DFT results

compound; space group; case; method; remark; result
M-fergusonite NbLuO₄; -; Zr substituting for Lu (Zr_Lu); r2SCAN with HSE06 band edges; further charges may be stable; "(0/1+) CTL above the VBM 4.24 eV; donor ionization energy (0/1+) 0.99 eV"
ScInB₂O₆; R3̄, #148; Si substituting for B (Si_B); HSE06 hybrid DFT; -; "(1−/1+) CTL above the VBM 4.68 eV; (1−/1+) CTL below the CBM 1.30 eV"
GaMgF₅; C222₁, #20; interstitial F (Fᵢ); r2SCAN with HSE06 band edges; -; "(0/1+) CTL above the VBM 1.75 eV; donor ionization energy (0/1+) 6.59 eV; acceptor ionization energy (1−/0) 3.19 eV; (1−/0) CTL below the CBM 5.15 eV"
CaFe2O4-type In₂SrO₄; -; H at an interstitial site (Hᵢ); DD-RSH-CAM; -; "(0/1+) CTL above the VBM 4.57 eV; donor ionization energy (0/1+) 0.02 eV"